Simulation summary

1. 2H delafossite YCuO2: DD-RSH-CAM theoretical bandgap energy 4.93 eV [experiment: YCuO2 (phase not stated): optical gap = 3.5 eV]
2. SbBSe [#166], +4.5% isotropic strain within the (0001) plane: r2SCAN+rVV10 theoretical bandgap energy 0.00 eV
3. Nb2Rh2TlSb [I-42d]: HSE06 theoretical bandgap energy 0.96 eV
4. C6H5FN2 [#2]: r2SCAN+D4 theoretical bandgap energy 3.81 eV
5. CaCu4In [F-43m], +2% biaxial strain in the (110) plane: PBEsol theoretical bandgap energy 0.00 eV
6. C17H15NO4 [#1], under 4.5 GPa: DD-RSH-CAM theoretical bandgap energy 4.42 eV
7. In6AlAs5Sb2 [#160]: GAM theoretical bandgap energy 0.00 eV
8. K2CoTe2 [Ibam], no spin: HSE06 theoretical bandgap energy 0.00 eV
9. TiSn3S7Se [#160], uniaxially strained by +2% along [0001], zero transverse strain: evGW@r2SCAN theoretical bandgap energy 1.68 eV
10. TaNbW2Co8 [#156], -1.5% axial strain in the [1-100] direction: HISS+SOC theoretical bandgap energy 0.00 eV
11. C4H6O2Te2 [P-1]: TASK theoretical bandgap energy 1.58 eV
12. TiVIr6 [#187], under 5 GPa: PBEsol+DMFT theoretical bandgap energy 0.00 eV
13. NaAlW2O8 [#164]: DD-r2SCANH theoretical bandgap energy 7.93 eV
14. Rh2O3(II)-type Ga2O3: r2SCAN theoretical bandgap energy 3.16 eV [experiment: Ga2O3 (β, C2/m): band gap = 5.0 eV]
15. ReSnTeS2Se [#8], -3% isotropic strain within the (010) plane: HSE06 theoretical bandgap energy 0.00 eV
16. Rh3Ni3Ru2Al8 [P4/mmm], +1% biaxial strain in the (001) plane, other dimensions held: HISS theoretical bandgap energy 0.00 eV
17. SrGaTaSe5 [#15]: HSE06 theoretical bandgap energy 0.28 eV
18. CsCl-type RhIn [Pm-3m], +1.5% uniaxial strain along [111], other dimensions held: HSE06 theoretical bandgap energy 0.00 eV
19. Bi2GeO5 [#36], +2% isotropic strain within the (100) plane: HSE06 theoretical bandgap energy 3.60 eV [experiment: Bi2GeO5 (orthorhombic, Cmc21): optical gap = 3.35 eV (powder, nanostructure, from absorption edge near 370 nm, nanosheet microflowers, UV-vis diffuse reflectance)]
20. Ga4NP2As [#25]: LDA theoretical bandgap energy 0.00 eV
21. BaAu2SiS3Se [#1], P1 ordering, 50% unlike pairs: PBEsol theoretical bandgap energy 0.66 eV
22. PbZrO3 [R-3c]: PBEsol theoretical bandgap energy 2.68 eV
23. SrZrPI [R3m]: LDA theoretical bandgap energy 0.00 eV
24. Cd2SnGeP4 [#1]: HSEsol theoretical bandgap energy 0.19 eV